DFT results

[r2SCAN+D3(BJ)] GaTa2C MAX phase [P63/mmc], substitutional Ag on the Ga site (AgGa), site fraction 1/8: substitutional energy = 1.33 eV
[HSE06 hybrid DFT] Hf2S [P63/mmc], substitutional Au on the Hf site (AuHf), site fraction 1/16: substitutional energy = 1.22 eV
[AM05] Bi2Si3O9 [P63/m], substitutional Sr on the Bi site (SrBi), site fraction 1/4 (remark: doubtful: it includes the strain energy of another functional's geometry): substitutional energy = -2.20 eV
[HSE06 hybrid DFT] La6Rh2CoAu [R3], Pt substituting for Rh (next to 1 Au and 6 La), 1 in 8: substitutional energy = -0.60 eV
[r2SCAN+D3(BJ)] ZnCdMg2O4 [P-4m2], substitutional Ag on the Zn site (AgZn), site fraction 1/8: substitutional energy = 4.19 eV
[r2SCAN+SOC] Ni3PtSi2 [P4mm], substitutional Al on the Si site (AlSi) (next to 5 Ni and 4 Pt), site fraction 1/8 (remark: doubtful: it includes the strain energy of another functional's geometry): substitutional energy = -0.12 eV
[MS-B86bl] ZnAlNO [Pca21], As substituting for N, 1 in 8 (remark: doubtful: it includes the strain energy of another functional's geometry): substitutional energy = 3.36 eV
[DFT (PBEsol)] GaRh5Mg2B2 [P4/mbm], substitutional C on the B site (CB), site fraction 1/8: substitutional energy = 1.81 eV
[r2SCAN+D3(BJ)] In3Se2S [C2/m], substitutional P on the S site (PS), site fraction 1/6 (remark: doubtful: the cells may differ in a second way, such as a distortion that only some of them made, so their differences needn't come from the stated change): substitutional energy = 2.26 eV
[DFT-LDA] nevskite (BiSe) [P-3m1], Cd substituting for Bi (site 2 of 3), 1 in 18 (remark: doubtful): substitutional energy = -0.10 eV
[HSE06 hybrid DFT] Zr3GeO8 [I-42m], substitutional La on the Zr site (LaZr) (8-fold site), site fraction 1/12 (remark: doubtful: the run may have ended in a false, metastable or unconverged electronic or spin state): substitutional energy = 4.16 eV
[DFT (PBEsol)] L10 CuAu, substitutional Cr on the Cu site (CrCu), site fraction 1/16: substitutional energy = 0.74 eV
[r2SCAN+D4] Ag3AsS4 [Pmn21], substitutional Te on the S site (TeS) (site 1 of 3), site fraction 1/16: substitutional energy = 0.65 eV
[TM] In3CuIr2Mg3 [P-62m], substitutional Ca on the Mg site (CaMg), site fraction 1/9 (remark: doubtful: it includes the strain energy of another functional's geometry): substitutional energy = 0.09 eV
[r2SCAN meta-GGA] NbB2 [P-3m1], substitutional Cl on the B site (ClB), site fraction 1/36: substitutional energy = 8.53 eV
[HSE06+D3(BJ)] Sn3O4 [P21/c], substitutional Br on the O site (BrO) (site 1 of 2), site fraction 1/16 (remark: doubtful: it includes the strain energy of another functional's geometry): substitutional energy = 4.24 eV